DFT results

When BaF5Sc (space group P4/nmm) is calculated with r2SCAN+rVV10, the ΔEf is -4.2 eV per atom.
When CaMn2O4 (space group Ama2) is calculated with r2SCAN+U+rVV10, the mass density is 4.75 g cm⁻³ and the formation energy ΔEcp relative to the most competing phases is 27 meV atom⁻¹. In experiments on CaMn2O4 (marokite, Pbcm), the density is 4.64 g/cm³ (single crystal).